underdense amorphous InGaZnO4 of density 5.53 g/cm³, O atom (bonded to 1 In, 1 Ga and 1 Zn; 2.77 Å from the defect) at an O vacancy holding one H (charge -1; as H on metal; the missing O was bonded to 3 In and 1 Ga; nearest metals Zn at 1.4 Å, In at 1.8 Å, In at 2.3 Å, Ga at 3.0 Å and Ga at 3.5 Å)
functional: r2SCAN
remark: not checked against measurements; a learned potential made the glass; metals trap two of the electrons, and in HSE06 such forms are almost never as stable as charge +1; includes a lasting rearrangement of the glass; without the cell's charged background, about 0.2 eV higher per unit of positive charge; with the core hole its sign may differ
initial-state O 1s binding-energy shift (relative to its element's mean in the defect-free film): -0.43 eV
initial-state O 1s binding-energy shift (relative to the same atom without the defect): 0.10 eV